We ran r2SCAN+rVV10//rev-vdW-DF2 on the surface step SiH4* + Cl* → SiH3* + HCl* on an Rh(111) slab carrying 6.0 preadsorbed Cl atoms per nm² (1.01 nm² of surface per periodic cell) (remark: not checked against measurements; a pose with a barely broken bond is lower; an adsorbed state may be short-lived; it may split as it lands; a bond is so stretched that an adsorbate may be little more than its pieces; the slab's lower magnetic state isn't used) and found that its reaction energy (each species adsorbed separately) is -0.13 eV.
We ran r2SCAN+rVV10 on the reaction [C6H13S]* + HfCl4 → Cl* + [C6H13S]HfCl3 at a full inhibitor layer of hexanethiol (bound by HexSH → C6H13S* + ½ H2; 6.1 per nm²), less one molecule per cell, on clean Cu(111) surface (cell footprint 1.48 nm²) (remark: not checked against measurements) and found that its reaction energy (from the separated reactants to the separated products) is 1.15 eV.
When the reaction CH2* → CH* + H* on Si-terminated CoSi2(111) precovered with 16.1 Si per nm² (1.12 nm² cell) is calculated with optB88-vdW//rev-vdW-DF2 (remark: not checked against measurements), the reaction energy (each species adsorbed separately) is 0.62 eV.
When the reaction Si-N + H2 → Si-H + H-N of one molecule with one Si-N bond in silicon-rich hydrogenated amorphous silicon nitride (SiN:H) with 13% H (modelled as Si52N56H16) (at one 1.79 Å bond picked as typical, with the attacked Si bonded to 1 H, 2 N and 1 Si, and the leaving N to 3 Si at angles of 108° and 115° to the bond) is calculated with rev-vdW-DF2 on r2SCAN+rVV10 geometries (remark: the same calculation in r2SCAN+rVV10 missed its lab check on reaction energies; the glass is a bond-switching model), the reaction energy (from the free gas and the empty glass, negative if favourable) is 1.18 eV.
When Mo(NH2)(OH)* → MoO(NH2)* + H* on the Mo/N-terminated β-Mo2N(001) surface is calculated with rev-vdW-DF2 (remark: this method puts whole depositions too far uphill; the program warned about an electronic state), the reaction energy (each species adsorbed separately) is -0.79 eV.
We ran RPBE//rev-vdW-DF2 on the reaction Ir(cyclo[CH2CHCHCHCHCH])(MeCp)* → Ir(MeCp)* + cyclo[CH2CHCHCHCHCH]* on Ir(211) (remark: this method puts whole depositions too far uphill; a pose with a barely broken bond is lower) and found that its reaction energy (each species adsorbed separately) is -0.98 eV.
We ran RPBE//rev-vdW-DF2 on the reaction Al(CH3)Br* → AlBr* + CH3* on Mo(321) (remark: this method puts whole depositions too far uphill) and found that its reaction energy (each species adsorbed separately) is -0.94 eV.
When the reaction O-GaMe2* + NH2 → O-GaMe(CH2)* + NH3 (hydrogen abstraction by a radical; following O-H* + GaMe3 → O-GaMe2* + CH4; the grafted Ga is bonded to one O and one OH of the surface) on SiO2(101) (α-cristobalite, 4.9 single silanols/nm²) (calculated in a cell of 1.63 square nanometers) is calculated with RPBE//r2SCAN+rVV10 (remark: not checked against measurements), the reaction energy (from the separated reactants to the separated products) is -0.32 eV, the reaction energy (from the separated reactants to the adsorbed products, before desorption) is -0.69 eV and the desorption energy of the gaseous product is 0.37 eV.